## AgInPCl (P-6m2, hexagonal)
rVV10 results
density of states within about 0.2 eV of the Fermi level: 0.528 states/eV per atom
mean Fermi velocity: 5.242 10⁵ m/s

## WSiC2 (P3m1, trigonal), under biaxial strain of -3% in the (0001) plane, other dimensions fixed
GGA-PBEsol results
density of states within about 0.2 eV of the Fermi level: 0.404 states/eV per atom

## L12 Ni3Au
GGA-PBEsol results
density of states within about 0.2 eV of the Fermi level: 1.687 states/eV per atom
mean Fermi velocity: 2.185 10⁵ m/s
spin polarisation near the Fermi level: -77.20 %
shear modulus (Hill average): 79.76 GPa
Young's modulus (Hill average): 212.3 GPa
elastic constant C11: 274.4 GPa

## NbS2 (P-3m1, trigonal)
PBE+D3(BJ) results
density of states within about 0.2 eV of the Fermi level: 0.540 states/eV per atom
mean Fermi velocity: 4.851 10⁵ m/s

## Sc3CoBC3 (Cm, monoclinic)
r²SCAN results
density of states within about 0.2 eV of the Fermi level: 0.415 states/eV per atom

## Ta2Se3S, 2D slab
revPBE results
density of states within about 0.2 eV of the Fermi level: 0.704 states/eV per atom

## NaSnNbBiO6 (F-43m, cubic)
LAK results
density of states within about 0.2 eV of the Fermi level: 0.161 states/eV per atom

## Fe2SeTe, 2D slab
LDA results
remark: doubtful
density of states within about 0.2 eV of the Fermi level: 0.769 states/eV per atom

## GaAlNAs (P3m1), -0.8% biaxial strain in the (0001) plane
GGA-PBEsol results
density of states within about 0.2 eV of the Fermi level: 0.149 states/eV per atom
energy relative to the unstrained cell: 1.469 meV/atom
mean in-plane stress, positive in tension: -1.547 GPa

## NbPSe (Immm, orthorhombic)
WC results
density of states within about 0.2 eV of the Fermi level: 0.473 states/eV per atom

## HfTi4N5 (I4/m, tetragonal)
GGA-PBE results
density of states within about 0.2 eV of the Fermi level: 0.432 states/eV per atom

## rhombohedral Bi
r²SCAN results
remark: doubtful: the k-mesh, or the interpolation on it, may be too coarse
density of states within about 0.2 eV of the Fermi level: 0.043 states/eV per atom